First-principles data

| Crystal | Space group | Method | V/N [Å3/atom] |
|---|---|---|---|
| GaInAsSb | Pmm2 | LDA | 27.7 |